- SrPb2Zr2Nb2O12 (space group R-3m), on the lattice of Ba2SrZr2Nb2O12: PBEsol calculated lowest direct bandgap 2.160 eV
- ordered EuCd0.5Zn0.5 (space group P4/mmm): PET-OMat-S (machine-learned potential) V/N 28.5 Å³ per atom
- RuCoNi2Si8 (space group Cmmm), +2.25% biaxial strain in the (001) plane, other dimensions held: PBE calculated energy band gap 0.00 eV
- Zr6CB5 (space group C2/m): PBEsol V/N 14.1 Å³ per atom
- CaWO3 (space group Pm-3m): PET-OMAD-S (machine-learned potential) V/N 12.2 Å³ per atom
- ordered Mg0.25Zn0.75O (space group P3m1), -1% biaxial strain in the (0001) plane: r2SCAN V/N 11.7 Å³ per atom
- LiYCu4 (space group F-43m), -2.25% uniaxial strain along [110], other dimensions held: PBEsol average nearest-neighbor distance 2.583 Å, min. Cu–1NN distance 2.412 Å, longest center-to-vertex distance in the Cu coordination polyhedron 2.528 Å
- Fe5Pt3 (space group Cmmm): SevenNet-0 (machine-learned potential) (remark: doubtful: it relaxed to a cell whose proportions differ from the given one's by over 8%) E_form -0.16 eV per atom
- MnCoNi6 (space group P4/mmm), +1.6% biaxial strain in the (001) plane: AM05 (remark: doubtful: it includes the strain energy of another functional's geometry) elastic strain energy 5.969 meV atom⁻¹
- K4CdP2 (space group R-3m): revPBE+D3(BJ) calculated lowest direct bandgap 1.194 eV
- Rb2KNbO8 (space group I-42m): LDA electron band mass 2.12 mₑ
- TaSnSe4 (space group P2/m), on the lattice of TaSnS4: r²SCAN+rVV10 density of states N(E) averaged over approximately E_F ± 0.2 eV 0.322 states/eV per atom